DFT results

the reaction Ru(PhEt)(chd)* → Ru(cyclo[C(CHCH3)CHCHCHCHCH])(chd)* + H* on Ru(0001) precovered with 0.6 PhEt per nm² (1.59 nm² cell, PhEt: ethylbenzene, chd: 1,3-cyclohexadiene) was studied in rev-vdW-DF2, where its C–H distance in the transition state, breaking bond equals 1.46 Å, its modulus of the imaginary harmonic frequency of the transition structure on a rigid slab equals 844 cm^-1, its net atomic Bader charges summed over the adsorbate in the transition state equals -0.30 e and its ΔZPE‡ (forward) equals -0.14 eV.